{"formula": "TiAg3", "sg": "P6_3/mmc, no. 194", "xc": "DFT (PBEsol)", "mean density of states in a window of roughly ±0.2 eV centred on E_F [states/eV per atom]": 1.058, "spin polarization P close to the Fermi level [%]": 22.37, "largest on-site spin moment [μB]": 0.666}
{"formula": "Nd2AuZnSi2", "sg": "P-6m2, no. 187", "case": "at 2 GPa", "xc": "DFT (r2SCAN)", "mean density of states in a window of roughly ±0.2 eV centred on E_F [states/eV per atom]": 1.567, "spin polarization P close to the Fermi level [%]": 93.07, "largest on-site spin moment [μB]": 3.098}
{"formula": "MgScTa", "sg": "I4mm", "xc": "hybrid DFT (HSE06)", "mean density of states in a window of roughly ±0.2 eV centred on E_F [states/eV per atom]": 0.356, "mean carrier speed at the Fermi energy [10⁵ m/s]": 3.188}
{"formula": "VTe4", "sg": "P4/mcc, no. 124", "case": "on the lattice of TaTe4", "xc": "optPBE-vdW", "mean density of states in a window of roughly ±0.2 eV centred on E_F [states/eV per atom]": 0.456}
{"formula": "Ba2CuZnSn2", "sg": "P-6m2, no. 187", "xc": "rSCAN", "mean density of states in a window of roughly ±0.2 eV centred on E_F [states/eV per atom]": 0.480}
{"formula": "ZrNb2", "sg": "Cmcm, no. 63", "xc": "DFT (PBEsol)", "mean density of states in a window of roughly ±0.2 eV centred on E_F [states/eV per atom]": 1.397, "G_VRH [GPa]": 17.79, "Hill-averaged Young's modulus [GPa]": 51.15, "Voigt-Reuss-Hill Poisson ratio ν_VRH": 0.438, "longitudinal acoustic velocity (polycrystalline average) [km s⁻¹]": 4.455, "S-wave velocity of the polycrystalline material [km s⁻¹]": 1.482}
{"formula": "ordered Hf0.5Zr0.5SeTe", "sg": "P-3m1, no. 164", "case": "+0.5% biaxial strain in the (0001) plane", "xc": "DFT (LDA)", "mean density of states in a window of roughly ±0.2 eV centred on E_F [states/eV per atom]": 0.254}
{"formula": "V7Mo", "sg": "I4/mmm, no. 139", "xc": "HISS", "mean density of states in a window of roughly ±0.2 eV centred on E_F [states/eV per atom]": 1.054}
{"formula": "Pt2CoIn", "sg": "P4/mmm, no. 123", "case": "on the lattice of Pt2AuIn", "xc": "WC", "mean density of states in a window of roughly ±0.2 eV centred on E_F [states/eV per atom]": 1.249, "mean carrier speed at the Fermi energy [10⁵ m/s]": 1.999, "spin polarization P close to the Fermi level [%]": -79.96, "largest on-site spin moment [μB]": 1.820}
{"formula": "Ni3Sn", "sg": "P6_3/mmc, no. 194", "case": "+1.6% biaxial strain in the (10-10) plane, other dimensions held", "xc": "DFT (r2SCAN)", "mean density of states in a window of roughly ±0.2 eV centred on E_F [states/eV per atom]": 0.613, "E_strain [meV/atom]": 8.363, "average in-plane normal stress (+ tensile, − compressive) [GPa]": 6.338}
{"formula": "ZrNi2Si2", "sg": "I4/mmm", "case": "at 2.5 GPa", "xc": "WC", "mean density of states in a window of roughly ±0.2 eV centred on E_F [states/eV per atom]": 0.595}
{"formula": "Mg6ZnSi", "sg": "Pm-3, no. 200", "xc": "DFT (PBEsol)", "remark": "doubtful", "mean density of states in a window of roughly ±0.2 eV centred on E_F [states/eV per atom]": 0.308}
{"formula": "C15 NbCr2", "sg": "Fd-3m, no. 227", "case": "-2.4% uniaxial strain along [110]", "xc": "SCAN", "mean density of states in a window of roughly ±0.2 eV centred on E_F [states/eV per atom]": 1.029}
{"formula": "Mn2CoZn", "sg": "P4mm, no. 99", "case": "+0.75% biaxial strain in the (100) plane", "xc": "rev-vdW-DF2", "mean density of states in a window of roughly ±0.2 eV centred on E_F [states/eV per atom]": 1.089, "mean carrier speed at the Fermi energy [10⁵ m/s]": 1.636, "spin polarization P close to the Fermi level [%]": 12.17, "largest on-site spin moment [μB]": 3.246}
{"formula": "PdPt2Bi2", "sg": "R-3m, no. 166", "case": "+1% biaxial strain in the (0001) plane", "xc": "DFT (PBEsol)", "mean density of states in a window of roughly ±0.2 eV centred on E_F [states/eV per atom]": 0.439, "E_strain [meV/atom]": 2.150, "average in-plane normal stress (+ tensile, − compressive) [GPa]": 1.579}
{"formula": "CdY3N", "sg": "Pmmm", "xc": "DFT (LDA)", "mean density of states in a window of roughly ±0.2 eV centred on E_F [states/eV per atom]": 0.710}
{"formula": "MoN", "sg": "P6_3/mmc, no. 194", "case": "at 4.5 GPa", "xc": "DFT (r2SCAN)", "mean density of states in a window of roughly ±0.2 eV centred on E_F [states/eV per atom]": 0.355}
{"formula": "Ti3VSi4", "sg": "Pmmm, no. 47", "xc": "DFT (r2SCAN)", "mean density of states in a window of roughly ±0.2 eV centred on E_F [states/eV per atom]": 0.586}
{"formula": "Sc3Au2Sn3", "sg": "P-62m, no. 189", "case": "on the lattice of Sc3Ir2Sn3", "xc": "AM05", "mean density of states in a window of roughly ±0.2 eV centred on E_F [states/eV per atom]": 0.518}
{"formula": "BaPd3Ga2", "sg": "P6/mmm, no. 191", "xc": "DFT (r2SCAN)", "mean density of states in a window of roughly ±0.2 eV centred on E_F [states/eV per atom]": 0.264, "direction-averaged Drude plasma frequency [eV]": 4.737, "basal-plane Drude plasma energy ħω_p [eV]": 2.454, "bare c-axis plasma frequency ω_p,c [eV]": 7.435, "direction-averaged ρλ [10⁻¹⁶ Ω m²]": 21.46, "resistivity–mean free path product in the basal plane [10⁻¹⁶ Ω m²]": 60.29}
{"formula": "MgTiPdIn", "sg": "P4mm, no. 99", "xc": "hybrid DFT (HSE06)", "mean density of states in a window of roughly ±0.2 eV centred on E_F [states/eV per atom]": 0.419}
{"formula": "Li3Te2", "sg": "P-3m1, no. 164", "xc": "DFT (LDA)", "mean density of states in a window of roughly ±0.2 eV centred on E_F [states/eV per atom]": 0.634}
{"formula": "ordered Hf0.75Ti0.25C", "sg": "Pm-3m, no. 221", "xc": "DFT (r2SCAN)", "mean density of states in a window of roughly ±0.2 eV centred on E_F [states/eV per atom]": 0.113}
{"formula": "Hf2CrN3", "sg": "Immm, no. 71", "case": "+1.5% biaxial strain in the (001) plane", "xc": "DFT (r2SCAN)", "mean density of states in a window of roughly ±0.2 eV centred on E_F [states/eV per atom]": 0.246, "spin polarization P close to the Fermi level [%]": -10.27, "largest on-site spin moment [μB]": 2.739, "E_strain [meV/atom]": 7.444, "average in-plane normal stress (+ tensile, − compressive) [GPa]": 7.097}